Calculations on the neutral La(Al) defect in LaZnAl₂Si in No. 107 (supercell size: 25 atoms, reference: pure elements) with MACE-MPA-0 (machine-learned potential) yield a ΔE_f of 1.58 eV.

With hybrid DFT (HSE06), we obtain for the neutral V(Cu) defect (10-fold site) in Co₃Cu₃Al₈ in No. 2 (supercell size: 28 atoms, reference: pure elements) (remark: doubtful: it includes the strain energy of another functional's geometry) a ΔE_f of 0.95 eV.

Calculations on the neutral V(H) defect in LaOH in No. 166 (supercell size: 24 atoms, reference: pure elements) with DFT (r2SCAN) yield a ΔE_f of 1.33 eV.

Calculations on the neutral B(Ni) defect in HfNi₂B₂ in No. 139 (supercell size: 25 atoms, reference: pure elements) with DFT (r2SCAN) yield a ΔE_f of 1.24 eV.

Calculations on the neutral Mg(Cd) defect in ordered Mg₀.₅Cd₀.₅Te in No. 12 (supercell size: 48 atoms, reference: pure elements) with MACE-MPA-0 (machine-learned potential) yield a ΔE_f of -1.02 eV.

Calculations on a neutral Ge vacancy in Heusler LiNi2Ge in Fm-3m (32-atom cell, from the pure elements) with MS-B86bl (remark: doubtful: it includes the strain energy of another functional's geometry) yield a ΔE_f of 3.52 eV.

With DFT (r2SCAN), we obtain for the neutral Rh(V) defect (next to 8 V) in V₈Rh in No. 139 (supercell of 27 atoms, under rhodium-rich conditions) a ΔE_f of -1.62 eV.

Calculations on the neutral Yᵢ defect in YGaAl₂ in No. 123 (supercell size: 32 atoms, reference: pure elements) with BEEF-vdW (remark: doubtful: it includes the strain energy of another functional's geometry) yield a ΔE_f of 1.14 eV.